Formula, Space group, Theory, Result
MgCoAl4, "Pmma, no. 51", r2SCAN, colour parameter L* 82; CIELAB red-green coordinate a* 0.00; b* value -2; C* value in CIELAB color space 2
SrMg4In, "Pmma, no. 51", r2SCAN, nearest-neighbour Mg–In distance 2.81 Å; nearest-neighbour Sr–In distance 3.28 Å
Hf4AgN2, "Cmcm, no. 63", r2SCAN, average QTAIM charge of Hf 1.48 e; average QTAIM charge of Ag -1.87 e; average QTAIM charge of N -2.02 e
Cu4ZnFeGe2S8, Amm2, r2SCAN shifted to the HSE06 gap, calculated blueshift of the absorption onset from the bandgap 0.02 eV; energy at which direct absorption first reaches 10 per micrometre 2.11 eV; direct absorption coefficient at 589 nm 9.8 per μm; theoretical maximum power conversion efficiency of a 0.5 μm thick solar cell from direct absorption 24.8 %
YScIrZn, F-43m, r2SCAN, colour parameter L* 66; CIELAB red-green coordinate a* 5; b* value -3; C* value in CIELAB color space 6
Cs2AuBr4, P4/mmm, r2SCAN+rVV10, ⟨V_Bader⟩(Cs) 38.0 Å³; ⟨V_Bader⟩(Au) 29.4 Å³; ⟨V_Bader⟩(Br) 39.5 Å³
GaSn4Te5, "Immm, no. 71", r2SCAN+rVV10, interband imaginary permittivity ε″ at 0.5 eV 10; interband imaginary permittivity ε″ at 0.75 eV 2.4; interband imaginary permittivity ε″ at 1 eV 4.9; interband imaginary permittivity ε″ at 1.25 eV 24; interband imaginary permittivity ε″ at 1.5 eV 56; interband imaginary permittivity ε″ at 2 eV 45
Sc4Ni2RhAu, "R-3m, no. 166", r2SCAN, worst-axis resistivity scaling figure of merit ρ0 × λ 10.1 ×10⁻¹⁶ Ω m²
K4CePr3S8, R-3m, r2SCAN+rVV10 shifted to the HSE06 gap, refractive index in the long-wavelength limit 2.01; high-frequency dielectric constant 4.04; real refractive index (589 nm) 2.06; Δn (long-wavelength limit) 0.096; birefringence at 589 nm 0.111; V-number 25
TaNb4Au, "P2/m, no. 10", r2SCAN, E_form -0.03 eV per atom
TmCo6Ge6, "P6/mmm, no. 191", r2SCAN, Tm 5d orbital occupancy per atom 2.5; centroid of the occupied Tm 5d PDOS (EF = 0) -4.02 eV; Co 3d orbital occupancy per atom 8.0; centroid of the occupied Co 3d PDOS (EF = 0) -1.95 eV; Ge 4s orbital occupancy per atom 1.4; centroid of the occupied Ge 4s PDOS (EF = 0) -9.37 eV
V2Se3, C2/m, r2SCAN+rVV10 shifted to the HSE06 gap, refractive index in the long-wavelength limit 4.85; high-frequency dielectric constant 23.5; real refractive index (589 nm) 3.47; Δn (long-wavelength limit) 2.053; birefringence at 589 nm 0.356; energy at which direct absorption first reaches 1 per micrometre 0.38 eV
NH4CuPO4·H2O, "Pmn21, no. 31", r2SCAN+rVV10, net magnetization 0.07 μB/atom
Hf4C2Sb, Cmcm, r2SCAN, Re(ε) at 633 nm 1.3; Im(ε) at 633 nm 16
C10H13ClN2O4S, "C2/m, no. 12", r2SCAN+rVV10, hole effective mass along the b axis 2.4 m₀; effective hole mass along a direction 11° from the a axis 18 m₀; mh* (11° from c*) 35 m₀
Au5In6, "C2/m, no. 12", r2SCAN, colour parameter L* 91; CIELAB red-green coordinate a* -1; b* value 0.00; C* value in CIELAB color space 1
Sc2Pt2Ga3Sn, Cm, r2SCAN, main component Vzz of the EFG tensor at Sn 4.77 ×10²¹ V/m²; EFG asymmetry (Sn) 0.44
BaSr4In2, "R-3m, no. 166", r2SCAN, incompressibility 21 GPa
Sr2YAlCr2O7, "Ima2, no. 46", r2SCAN+U, E(VB) − E(VB−1) in the spin channel of the valence-band maximum 0.11 eV
La2Au2Sb, "P4/mbm, no. 127", r2SCAN+rVV10, E_form -0.99 eV per atom
EuAl2Se4, Cccm, r2SCAN+rVV10, μ_Eu 6.92 μ_B
SrAu2Al2, "I4/mmm, no. 139", r2SCAN, E_form -0.70 eV per atom
PrLuSe3, "Cmcm, no. 63", r2SCAN+rVV10, electron effective mass 0.54 m₀
C10H16N2O3S4, "C2/c, no. 15", r2SCAN+rVV10, average QTAIM charge of C 0.05 e; average QTAIM charge of H 0.20 e; average QTAIM charge of O -0.92 e; average QTAIM charge of N -0.75 e; average QTAIM charge of S 0.14 e